First-principles data

compound & space group & theory & result & observed \\
\hline
hexaboron monoxide & R-3m, no. 166 & DFT (r2SCAN) & density ρ 2.62 g/cm³; energy above the lowest-energy combination of other phases -40 meV per atom; cohesion energy 6.43 eV per atom & density = 2.65 g/cm³ (B4C type, powder, calculated from cell for B12O2, X-ray density) \\
dilithium peroxide & P-62m, no. 189 & DFT (r2SCAN) & density ρ 2.37 g/cm³; energy above the lowest-energy combination of other phases 14 meV per atom; cohesion energy 3.72 eV per atom & Li2O2 (P63/mmc): density = 2.26 g/cm³ \\
ordered Hf0.25Zr0.5Ti0.25O2 & P-1, no. 2 & DFT (r2SCAN) & density ρ 6.94 g/cm³; energy above the lowest-energy combination of other phases 50 meV per atom; cohesion energy 7.37 eV per atom & - \\
Rb3AgAu3 & Cmcm & DFT (r2SCAN) & density ρ 7.15 g/cm³; energy above the lowest-energy combination of other phases 31 meV per atom; cohesion energy 2.44 eV per atom; N(EF) 0.24 per eV per atom & - \\
Co3PtAl4 intermetallic & P4/mmm, no. 123 & DFT (r2SCAN) & density ρ 8.14 g/cm³; energy above the lowest-energy combination of other phases 19 meV per atom; cohesion energy 4.94 eV per atom; N(EF) 0.25 per eV per atom & - \\
rubidium barium phosphide (RbBaP) & P63/mmc, no. 194 & r²SCAN+rVV10 & density ρ 4.38 g/cm³; energy above the lowest-energy combination of other phases 12 meV per atom; cohesion energy 3.09 eV per atom & - \\
Ni12O13 & R-3 & DFT (r2SCAN) & density ρ 6.61 g/cm³; energy above the lowest-energy combination of other phases 44 meV per atom; cohesion energy 4.83 eV per atom; N(EF) 0.62 per eV per atom & - \\
metallic silver & I-43d, no. 220 & DFT (r2SCAN) & density ρ 10.23 g/cm³; energy above the lowest-energy combination of other phases 32 meV per atom; cohesion energy 2.84 eV per atom; N(EF) 0.31 per eV per atom & Ag (fcc): cohesive energy = 286 kJ/mol (heat of atomization); Ag (phase not stated): density = 10.5 g/cm³ (293 K, cubic) \\
2H-MoTe2 & P63/mmc & vdW-DF-cx & density ρ 7.88 g/cm³; energy above the lowest-energy combination of other phases -87 meV per atom & density = 7.78 g/cm³ (hexagonal, powder, theoretical density from lattice constants) \\
GaPSe4 & I-4, no. 82 & DFT (r2SCAN) & density ρ 4.30 g/cm³; energy above the lowest-energy combination of other phases -34 meV per atom; cohesion energy 3.09 eV per atom & - \\
cupric selenite & Pnma, no. 62 & r²SCAN+U & density ρ 4.24 g/cm³; energy above the lowest-energy combination of other phases 21 meV per atom & - \\
Zr3GeC & Cmcm, no. 63 & DFT (r2SCAN) & density ρ 6.79 g/cm³; energy above the lowest-energy combination of other phases 0 meV per atom; cohesion energy 6.62 eV per atom; N(EF) 0.49 per eV per atom & - \\
Co2Cu & Immm & DFT (r2SCAN) & density ρ 9.16 g/cm³; energy above the lowest-energy combination of other phases 119 meV per atom; cohesion energy 4.31 eV per atom; N(EF) 0.61 per eV per atom & - \\
hafnium zirconium nitride (HfZr2N) & Cmc21, no. 36 & DFT (r2SCAN) & density ρ 8.71 g/cm³; energy above the lowest-energy combination of other phases 14 meV per atom; N(EF) 0.60 per eV per atom & - \\
calcium scandium tantalum oxide (Ca2ScTaO6) & P-1, no. 2 & DFT (r2SCAN) & density ρ 5.45 g/cm³; energy above the lowest-energy combination of other phases 46 meV per atom; cohesion energy 6.78 eV per atom & - \\
zirconium molybdenum nitride (Zr2MoN4) & Pnma, no. 62 & hybrid DFT (HSE06) & density ρ 6.95 g/cm³; energy above the lowest-energy combination of other phases 158 meV per atom & - \\